Computed values

r²SCAN with semicore states run on non-crystalline InGaZnO4, O atom (bonded to 1 In, 1 Ga and 2 Zn at 1.91 to 2.25 Å), defect-free, quenched sample 4 (remark: such values missed their lab check; a learned potential made the glass) finished: nuclear quadrupole coupling constant C_Q of ¹⁷O = 3.35 MHz